Task: estimate the r2SCAN+rVV10 result for Cs2NaLiTe2 (P-4m2).
Answer: m_e* (∥ ab) 0.43 m_e and electron effective mass along the c axis 1.9 m_e